DFT results

crystal; symmetry; case; method; remark; result
LN; Pna2_1; (001) in-plane biaxial strain of +2.4%; DFT (PBEsol); -; "longest distance from Li to its first shell of neighbours 2.748 Å; strain normal to the (001) plane -1.551 %"
LiCoF4; P2_1/c; +1% strain applied along the [100] axis; DFT (PBE); not the ground state; "longest distance from Li to its first shell of neighbours 2.095 Å; mean transverse strain -0.280 %"
Li2HOCl; Pnma; (001) in-plane biaxial strain of +1.2%; DFT (PBEsol); -; "longest distance from Li to its first shell of neighbours 1.937 Å; strain normal to the (001) plane -1.366 %"
Li2PdO2; Immm; -2.25% uniaxial strain along [010]; DFT (PBEsol); -; "longest distance from Li to its first shell of neighbours 2.047 Å; mean transverse strain 0.450 %"